Computed values

ZnNa3B5O10 (P21/c, #14)
functional: r2SCAN shifted to the HSE06 gap
real part of the refractive index at 589 nm with the electric field 22° off the a axis: 1.54
refractive index along the b axis at 589 nm: 1.56
index of refraction at 589 nm for light polarized 46° from the c-axis: 1.56